Compound & Space group & Case & Method & Surface formation energy [J m-2] \\
\hline
SrCo₂Al₉ & P6/mmm & (10-10) facet, without spin polarization & r2SCAN & 1.39 \\